Computed values

| crystal | space group | functional | density of states within about 0.4 eV of the Fermi level [states/eV per atom] |
|---|---|---|---|
| MgRh2Zn3Si2 | P3m1, no. 156 | DFT-PBEsol | 0.204 |